DFT results

Li3Al2 (R-3m); r2SCAN; average volume per atom 16.2 Å3/atom
Cd2(CN2)F2 (C2/m); HSE06; calculated E_gap 3.47 eV
TlMoBr2Cl4 (C2); r2SCAN+U+rVV10; average volume per atom 27.8 Å3/atom
Hf3Te2S2Br4 (P2/m); HSE06; calculated lowest direct bandgap 1.22 eV
ZnPdTeO6 (P312), gap: HSE06, wavelength: 589, thickness: 500; an independent-particle absorption spectrum (r2SCAN, shifted to HSE06's gap); V-number 14.1
NiPd2 intermetallic (R-3m); r2SCAN; average volume per atom 13.8 Å3/atom
MgNi6O7 (R-3); r2SCAN+rVV10; ΔEf -1.48 eV/atom
K2Sr2Mo3O12 (P1); r2SCAN; ρ_calc 3.47 g/cm3; E_hull (compound itself excluded from the hull) 59 meV/atom; cohesive energy of the solid 5.49 eV/atom
CsFeSe2 (cesium iron selenide) (C2/c); HSE06; ΔEf -1.00 eV/atom
BaAg2TiSe4 (Pma2); HSE06; calculated lowest direct bandgap 2.11 eV
BaSi3P2S4 (P21); HSE06; calculated E_gap 2.22 eV
TiSi2O6 (I-42d); r2SCAN; average volume per atom 17.8 Å3/atom
NdMnPt3B (neodymium manganese platinum boride) (P6/mmm); r2SCAN; average volume per atom 16.4 Å3/atom
CdTlSb (cadmium thallium antimonide) (Pnma); r2SCAN+rVV10; ρ_calc 8.46 g/cm3; E_hull (compound itself excluded from the hull) -17 meV/atom; cohesive energy of the solid 2.27 eV/atom; density of states at the Fermi energy 0.01 per eV per atom
Pb2Bi2Te4S (P-3m1); r2SCAN+rVV10; magnetic moment 0.00 μB per atom
U3WO9(OH)3 (R3); r2SCAN+U; calculated E_gap 2.32 eV
La2CdBi4 (P-4m2), no spin; r2SCAN; bulk modulus B 49 GPa
CoAu2Ga6 intermetallic (Immm); r2SCAN; magnetic moment 0.00 μB per atom
RbXeF5 (Cmcm); r2SCAN; magnetic moment 0.00 μB per atom
Ti2Ni2Be15 intermetallic (R-3m); r2SCAN; average volume per atom 9.0 Å3/atom
Na3TaS4 (sodium tantalum sulfide) (I-43m); PBE; magnetic moment 0.00 μB per atom
RbNa2AuS2 (C2/c); HSE06; calculated E_gap 3.31 eV
MoHg2P2S2 (P-3m1); r2SCAN+rVV10; average volume per atom 20.8 Å3/atom
ReSbO6 (R-3); r2SCAN; average volume per atom 12.2 Å3/atom
Sr2FeN2 (strontium iron nitride) (I4/mmm); r2SCAN; max. atomic moment 1.99 Bohr magnetons; volume magnetization μ0M 0.28 T; abs(P(EF)) 88 %; energy of the lowest non-ferromagnetic order relative to the ferromagnetic state 58 meV per magnetic atom
Cs2Ni3S4 (cesium nickel sulfide) (Fmmm); PBE; average volume per atom 25.8 Å3/atom
KIr2Ge2 (potassium iridium germanide) (I4/mmm); r2SCAN; ρ_calc 9.57 g/cm3; cohesive energy of the solid 4.93 eV/atom; density of states at the Fermi energy 0.40 per eV per atom
MgMn2Ni4Al (P4/mmm); r2SCAN; ΔEf -0.35 eV/atom
RbAlSiS4 (I-4); GW (G0W0 from r2SCAN); calculated E_gap 5.88 eV
Na3VO4 (sodium vanadium oxide) (Pmn21); PBE; average volume per atom 15.3 Å3/atom
NaTl2SbCl6 (Fm-3m); HSEsol; calculated lowest direct bandgap 3.56 eV; calculated electronic band gap Eg with SOC included 3.21 eV; ρ_calc 4.38 g/cm3; E_hull (compound itself excluded from the hull) 61 meV/atom
FeSi-type RhGe; PBE; bulk modulus B 100 GPa